Computed values

[DFT-r2SCAN] monoclinic InGaZnO4 (P2/m), nearest-neighbor Li_Zn–Hf_In pair, Ga/Zn row ordering, q = 0, In site with 6 In–O bonds of 2.17–2.23 Å (remark: such values missed their lab check, which had only other elements): ΔEB(Zn 2p) w.r.t. perfect bulk (initial-state approx., 1 atom, 2.8 Å from defect center) = -0.02 eV, ΔEB(Ga 2p) w.r.t. perfect bulk (initial-state approx., 1 atom, 2.9 Å from defect center) = -0.05 eV, ΔEB(Ga 2p) w.r.t. perfect bulk (initial-state approx., 1 atom, 4.1 Å from defect center) = 0.19 eV, ΔEB(Ga 2p) w.r.t. perfect bulk (initial-state approx., 1 atom, 4.5 Å from defect center) = -0.15 eV, ΔEB(Zn 2p) w.r.t. perfect bulk (initial-state approx., 1 atom, 4.5 Å from defect center) = -0.15 eV
[DFT-r2SCAN] wurtzite ZnO, nearest-neighbor H_i–v_Zn pair, net charge -1 e (remark: such values missed their lab check, which had only other elements): mean initial-state Zn 2p binding energy shift of 3 atoms at 2.9 Å from the defect centre, relative to the pristine crystal = -0.06 eV, ΔEB(Zn 2p) w.r.t. perfect bulk (initial-state approx., 1 atom, 3.1 Å from defect center) = -0.58 eV, mean initial-state Zn 2p binding energy shift of 2 atoms at 3.2 Å from the defect centre, relative to the pristine crystal = -0.62 eV, mean initial-state Zn 2p binding energy shift of 2 atoms at 3.4 Å from the defect centre, relative to the pristine crystal = -0.65 eV, mean initial-state Zn 2p binding energy shift of 2 atoms at 3.6 Å from the defect centre, relative to the pristine crystal = -0.65 eV